Calculated properties

| Formula | Case | Functional | Minimum C–Ru separation [Å] | Bader partial charge on the C solute [e] | Voronoi volume of the C solute [Å³] |
|---|---|---|---|---|---|
| interstitial-site C at the 70° asymmetric boundary joining (10 -6 -4 1) and (8 -6 -2 -9) grain surfaces in Ru (hcp) | site ranked 59 of 94 by stability with a machine-learned interatomic potential (1 = most stable), 0.99 solute atoms/nm² | r2SCAN | 1.90 | -0.68 | 10.4 |